{"formula": "A15 V3Sn", "case": "point defect Ti_Sn, 25% Ti-doped", "xc": "SCAN", "DOS within ~0.4 eV of E_F [states/eV per atom]": 1.160}
{"formula": "La2Fe2GeSi", "sg": "P4mm, tetragonal", "case": "point defect Ga_Si, 1 of 4 replaced", "xc": "DFT-HSE06", "DOS within ~0.4 eV of E_F [states/eV per atom]": 0.651}
{"formula": "CoNiAgCu", "sg": "Pmm2, orthorhombic", "case": "point defect Cd_Ag, 1 of 8 replaced", "xc": "r2SCAN+rVV10", "DOS within ~0.4 eV of E_F [states/eV per atom]": 0.657, "degree of spin polarisation around E_F [%]": -52.27, "net spin magnetic moment per cell [μB]": 19.65, "highest spin magnetic moment among all atomic sites [μB]": 2.061}
{"formula": "NbW3Se8", "sg": "Pmm2, orthorhombic", "case": "point defect As_Se (site 2 of 4), 1 of 16 replaced", "xc": "rev-vdW-DF2", "DOS within ~0.4 eV of E_F [states/eV per atom]": 0.458}